Computed values

tetragonal Rh2PdAuNi4Ge4 [I4mm, no. 107] by r²SCAN+SOC -> calculated energy band gap 0.00 eV
Cu2ZnSiSSe3 [Cm], +1.6% biaxial strain in the (001) plane by PBE0 -> calculated energy band gap 2.34 eV
orthorhombic MnOs2Al3 [Cmmm, no. 65], using the MnFe2Al3 cell parameters by HISS -> calculated energy band gap 0.00 eV
trigonal Y2In3Ga3N8 [P3m1, no. 156] by DFT-HSE06 -> calculated energy band gap 1.56 eV